When a K_V center in α-VSr2O4 (I4/mmm) (site fraction 1/5) is calculated with PBEsol, the lattice constant a is 3.979 Å, the lattice constant c is 12.37 Å, the mean distance from the doped site to its 6 nearest neighbours is 2.346 Å and the change in volume per atom is 9.228 %.

We ran PBEsol on La6Co2Ni (P-31m) and found that its lattice constant a is 6.882 Å, its lattice constant c is 6.423 Å, its density is 6.367 g/cm³, its mean distance to the nearest neighbour is 2.725 Å and its shortest distance between two atoms is 2.718 Å.

When Pd2RuTa (P4/mmm) is calculated with r²SCAN, the lattice constant a is 3.827 Å and the lattice constant c is 4.066 Å.

When a W_Mo center in MoV3 (Fm-3m) (site fraction 1/8) is calculated with r²SCAN, the lattice constant a is 6.041 Å, the mean distance from the doped site to its 8 nearest neighbours is 2.624 Å and the change in volume per atom is 0.089 %.

We ran r²SCAN on a Ga_Sn center in SnCdCu2S2Se2 (C2) (site fraction 1/4) and found that its lattice constant a is 12.48 Å, its lattice constant b is 5.666 Å, its lattice constant c is 5.679 Å, its mean distance from the doped site to its 4 nearest neighbours is 2.365 Å and its change in volume per atom is -1.670 %.

When Hf2AgS4 (Fd-3m) is calculated with r²SCAN, the lattice constant a is 10.64 Å.

We ran r²SCAN on Ir substituting for Co in CoSi4 (P3121) (1 in 6) and found that its lattice constant a is 5.769 Å, its lattice constant c is 7.284 Å, its mean distance from the doped site to its 8 nearest neighbours is 2.437 Å and its change in volume per atom is 2.252 %.

When BiSn2Sb3Te8 (Cm) is calculated with r2SCAN+rVV10, the lattice constant a is 7.538 Å, the lattice constant b is 4.352 Å and the lattice constant c is 28.26 Å.

We ran r²SCAN on a Ti_Zr center (14-fold site) in IrZr6Te2 (P31m) (site fraction 1/18) and found that its lattice constant a is 7.783 Å, its lattice constant c is 3.696 Å, its mean distance from the doped site to its 2 nearest neighbours is 2.559 Å and its change in volume per atom is -1.098 %.

When Sc3SiSe2 (Immm) is calculated with r²SCAN, the lattice constant a is 3.860 Å, the lattice constant b is 5.443 Å and the lattice constant c is 11.71 Å.

We ran PBEsol on a Ni_Mn center in Heusler AlFe2Mn (site fraction 1/8) (remark: not the ground state) and found that its lattice constant a is 5.597 Å, its mean distance from the doped site to its 8 nearest neighbours is 2.422 Å and its change in volume per atom is -0.193 %.

We ran r²SCAN on In3Pt2 (P-3m1) and found that its lattice constant a is 4.569 Å and its lattice constant c is 5.581 Å. When it is measured, a = 4.53, c = 5.51 Å (D5_13).